DFT results

* WMo3Se8 (Pmm2), +3.6% shear strain between [100] and [010]: PET-MAD-S 1.6+D3(BJ) (machine-learned potential) strain energy per atom 0.948 meV atom⁻¹, τ 0.369 GPa